Calculated properties

r2SCAN+rVV10 run on C14H13PS (P21) finished: V/N = 10.1 Å³ per atom